In₃P₂As in C2, #5
functional: GGA-PBEsol
remark: doubtful: the gap is so narrow that the bands may be inverted
hole conductivity effective mass (directional harmonic mean): 0.054 m₀

Bi₄S₂TeSeCl₄ in Cm, #8
functional: r2SCAN+D3(BJ)
hole conductivity effective mass (directional harmonic mean): 1.285 m₀
alloy formation enthalpy from the P3m1 parent compounds Bi₂STeCl₂ and Bi₂SSeCl₂: 0.933 meV/atom

TlInCl6 in C2
functional: r2SCAN+D3(BJ)
remark: doubtful
hole conductivity effective mass (directional harmonic mean): 1.877 m₀

Hg₂Zn₈S₂Te₃Se₅ in C2, #5
functional: r²SCAN
hole conductivity effective mass (directional harmonic mean): 0.264 m₀
median optical excitation energy: 5.132 eV
alloy formation enthalpy from the I4̄m2 parent compounds HgZn₄SSe₄ and HgZn₄STe₄: 13.25 meV/atom

Mo3S2Se3Te in Cm
functional: r2SCAN+D3(BJ)
hole conductivity effective mass (directional harmonic mean): 0.931 m₀

Cs₂Rb₂TeSSe₄ in Cm, #8
functional: r²SCAN
hole conductivity effective mass (directional harmonic mean): 2.254 m₀
alloy formation enthalpy from the Cm parent compounds Rb₄TeSSe₄ and Cs₄TeSSe₄: 5.613 meV/atom

bismuth niobium oxide BiNbO₄ in I4₁/a, #88
functional: r²SCAN
hole conductivity effective mass (directional harmonic mean): 1.263 m₀

Rb₂PdF₃Br in Amm2, #38
functional: r2SCAN+rVV10
remark: doubtful
hole conductivity effective mass (directional harmonic mean): 2.364 m₀

AsSCl in P3m1, #156
functional: r2SCAN+D3(BJ)
hole conductivity effective mass (directional harmonic mean): 0.960 m₀
Voigt–Reuss–Hill shear modulus: 16.40 GPa
VRH Young's modulus: 41.96 GPa
c11: 91.24 GPa
c12: 36.90 GPa
c13: 10.98 GPa

Zr₃Ni₄As₂Sb₂ in I4̄2m, #121
functional: r²SCAN
hole conductivity effective mass (directional harmonic mean): 1.495 m₀

tetragonal antiperovskite Li₂HOCl
functional: r2SCAN+D3(BJ)
hole conductivity effective mass (directional harmonic mean): 1.395 m₀

SnGeSi₅C in I4̄, #82
functional: GGA-PBEsol
remark: doubtful
hole conductivity effective mass (directional harmonic mean): 0.283 m₀